## Ba2AgWO6 (barium silver tungsten oxide) in C2/m, monoclinic
DFT (r2SCAN) results
cell volume per atom: 15 Å³/atom

## SrEuF4 (strontium europium fluoride) in P4/mmm, tetragonal
DFT (r2SCAN) results
ΔHf: -4.2 eV/atom